We ran HSE on a film with its surfaces parallel to the (001) planes of PbF2 (~8 Å thick, outermost Pb replaced by Sr) and found that its calculated band gap Eg is 5.90 eV.